First-principles data

Pd-doped Σ5 (001) twist grain boundary in fcc Cu, 1 solute atom per 0.64 nm²; DFT (PBEsol) (remark: the same calculation in r2SCAN missed its lab check); solute segregation energy to the lowest-energy site from a substitutional site in bulk Cu (negative if bound): -0.30 eV